formula; space group; theory; result
RhVAs; P-62m; r2SCAN meta-GGA; ρλ product along the least favorable axis 444 ×10⁻¹⁶ Ω m²
alpha-calcium pentafluoroaluminate; C2/c; r2SCAN meta-GGA; "n-type DOS effective mass 0.58 m0; effective density of states in the conduction band at 300 K 1.1e+19 per cm³; energy separation to the next conduction band 1.58 eV; m_h* 9.0 m0; hole DOS mass m_dh 8.7 m0; valence band effective density of states N_v at 300 K 6.5e+20 per cm³"
AgBOF2; P2_1/c; r2SCAN meta-GGA; volume per atom 12 Å³ per atom
TcPb2F8; C2/m; r2SCAN meta-GGA; maximum local spin magnetic moment μ_spin within a sphere 1.70 μB